First-principles data

| compound | case | theory | remark | result |
|---|---|---|---|---|
| pyridine adsorbed on hydroxylated monoclinic HfO2(-111), with 2.3 terminal OH and 2.3 bridging OH per nm² | molecular adsorbate, areal density 0.76 nm⁻² | r²SCAN+rVV10 | - | shortest interfacial N-Hf bond, adsorbate N to substrate Hf 2.41 Å; largest change in C-N bond length on adsorption 0.012 Å |
| process e⁻ + Al(CF3)3 → Al(CF3)2⁻ + CF3 (DEA, gas phase) | - | r²SCAN-D4//ωB97X-D3(BJ) | not checked against measurements | thermochemical onset at 0 K 0.51 eV |
| Sb-doped tetragonal (P42/nmc) ZrO2 with Sb on 18.8% of cation sites and compensating vacancies on 4.69% of O sites | relaxed lattice parameters and positions (zero stress), one Zr26Sb6O61 SQS, no configurational averaging | HSE06 on r²SCAN+rVV10 geometries | the same calculation in r2SCAN+rVV10 missed its lab check; the tetragonal cell is distorted, and is tetragonal only on average | total energy relative to the ferroelectric orthorhombic phase (Pca21) -26.3 meV per formula unit |
| reaction CuCl* + Al* → AlCl* + Cu* on Al-terminated θ-CuAl2(001) | - | harmonic transition-state theory on RPBE//rev-vdW-DF2 | the surface itself rearranges; the saddle is only one stage's, and another may be higher; DFT didn't follow the whole path | log10 of the reverse rate constant in s⁻¹ at 300 °C, per site at unit coverages 11.7 |
| elementary step BH2OCH(CH2N(CH3)2)(CH3)* → BHOCH(CH2N(CH3)2)(CH3)* + H* on the (111) surface of copper | - | RPBE//rev-vdW-DF2 | - | transition-state energy referenced to the vapor-phase reactant 1.20 eV |
| bimolecular gas-phase exchange Si(CH3)4 + Zn(C2H5)2 → Si(CH2CH3)(CH3)3 + Zn(C2H5)(CH3) | - | transition-state theory with Eckart tunneling on ωB97M-V//ωB97X-D3(BJ) | not checked against measurements | log10 rate constant (cm3 molecule-1 s-1, 100 °C, high-P limit) -45.0; log10 rate constant (cm3 molecule-1 s-1, 200 °C, high-P limit) -38.8; log10 rate constant (cm3 molecule-1 s-1, 300 °C, high-P limit) -34.7; log10 rate constant (cm3 molecule-1 s-1, 400 °C, high-P limit) -31.8 |
| second transition structure along the aqueous pathway for H3PO4-facilitated Si–O scission by water in SiO2 modeled as a Si(OH)3-OSi(OH)F2 cluster | 3 further explicit waters, etchant at 1 mol/L, associative path; at this point: H transfer | B3LYP-D4/C-PCM | - | Si–O(leaving group) distance 1.771 Å; magnitude of the unstable-mode frequency 605 cm^-1 |
| Si(111) with one chemisorbed hydrogen atom on every atop site | recoil ejection of SiH from the surface, SiH recoiling as a unit along the outward normal, bound to the surface by 3 Si–Si bonds, its Si initially 1.50 Å below the uppermost atom, 1.15 nm² supercell at 0 K | r²SCAN molecular dynamics | not checked against measurements | estimated outward kinetic energy of the ejected SiH after a recoil of 8.74 eV 0.27 eV; estimated outward kinetic energy of the ejected SiH after a recoil of 10.03 eV 1.89 eV |
| amorphous In2O3 | In atom (bonded to 5 O; 2.73 Å from the defect) at interstitial H (charge +1; as a hydroxyl; nearest metals In at 2.5 Å, In at 2.6 Å, In at 2.7 Å, In at 2.7 Å and In at 2.7 Å) | r²SCAN | such values missed their lab check, which had only other elements; a learned potential made the glass | QCC C_Q for In-115 175 MHz; asymmetry parameter of the nuclear quadrupole interaction 0.88 |
| clean TiN(100) versus NH2/NH-terminated amorphous Si3N4 (4.3 and 4.3 nm⁻², respectively) | initial uptake of bis(ethylcyclopentadienyl)ruthenium after the inhibitor pyrrole (100 Pa; a full layer wherever it stays), p_precursor = 10 Pa | transition-state theory on rev-vdW-DF2//r²SCAN+rVV10 (no better than guessing on published processes) | this method missed its lab check on sticking probabilities; first steps on ideal surfaces, not a film's selectivity; one patch of a glass that a learned potential made; the limits are for a further step that takes 1 s or no time; the slab has a lower form; this approach missed its lab check on selectivity; uptake on Si3N4 is rough; uptake on TiN(100) is rough | lower-bound estimate of the decadic logarithm of the uptake-rate ratio of TiN(100) to Si3N4 at 150 °C -13.9; lower-bound estimate of the decadic logarithm of the uptake-rate ratio of TiN(100) to Si3N4 at 250 °C -13.7; lower-bound estimate of the decadic logarithm of the uptake-rate ratio of TiN(100) to Si3N4 at 350 °C -13.5; upper bound on log10(r_TiN(100)/r_Si3N4) at 150 °C -6.7; upper bound on log10(r_TiN(100)/r_Si3N4) at 250 °C -5.3; upper bound on log10(r_TiN(100)/r_Si3N4) at 350 °C -4.4 |
| the aqueous cleavage of the Si-H bond of SiH(SiH3)2-H (a cluster model of silicon) by OH⁻ | 3 further explicit waters, etchant at 1 mol/L, associative path | PBE0-D3(BJ)/SMD//B3LYP-D4 | this method missed its lab check; the change with temperature is unreliable | log10 of the Eyring rate constant per bond (s⁻¹) at 80 °C and 1 M etchant 1.6 |
| a-SiO2 with a surface OH coverage of 4.1 per nm² | bis(ethylcyclopentadienyl)ruthenium adsorbed on a full inhibitor layer of hexamethyldisilazane (bound by SiMe3(NHSiMe3) + H* → SiC3H9* + SiC3H11N; 2.8 per nm²), slab cell with a surface area of 1.45 nm² | transition-state theory on HSE06-D3(BJ)//r²SCAN+rVV10 | not checked against measurements; one patch of a glass that a learned potential made; the slab has a lower form; with estimated vibrations | common logarithm of k_des in s⁻¹ for the molecularly adsorbed species leaving intact at 150 °C 12.3 |
| antipolar orthorhombic (Pbca) ZrO2 with Ge on 12.5% of the cation sites, with the dopants filling adjacent cation planes in turn, normal to the polar phase's a axis | stress-free, Zr28Ge4O64 cell | r²SCAN+rVV10 | not checked against measurements | computed bandgap (counting any defect levels) 3.53 eV |
| a-Al2O3 with a surface OH coverage of 7.2 per nm² | reaction O-H* + MoCl5 → O-MoCl4* + HCl at a full inhibitor layer of hexanethiol (bound by HexSH + OH* → C6H13S* + H2O; 4.5 per nm²), slab cell with a surface area of 1.11 nm² | HSE06-D3(BJ)//r²SCAN+rVV10 | not checked against measurements; from a constrained structure, not a true saddle; its electronic state is in doubt; one patch of a glass that a learned potential made; the slab has a lower form | transition-state energy relative to the adsorbed state 2.14 eV |
| free pair of neutral vanadium and chromium atoms | most stable electronic state found within the spin-unrestricted approach | scalar-relativistic r²SCAN | - | S² expectation value at an internuclear distance of 0.5 Å 3.76; S² expectation value at an internuclear distance of 0.6 Å 0.76; S² expectation value at an internuclear distance of 0.7 Å 0.76; S² expectation value at an internuclear distance of 0.8 Å 0.75; S² expectation value at an internuclear distance of 0.9 Å 0.75; S² expectation value at an internuclear distance of 1 Å 0.75 |
| Sn on Ga's site with added H near the interface of amorphous HfO2 on amorphous InGa3Zn2O8 | 1.4 Å into the amorphous InGa3Zn2O8 from interface 1 | r²SCAN | one site in one model; includes a wider rearrangement of the stack; the passivant doesn't stay bonded at the defect; binding against interstitial H probably comes from the glass's unlike sites, not an attraction; not checked against measurements | E_bind (> 0 if bound) relative to interstitial H 4.9 Å into amorphous InGa3Zn2O8, E_F at mid-gap (a-InGa3Zn2O8) 0.76 eV |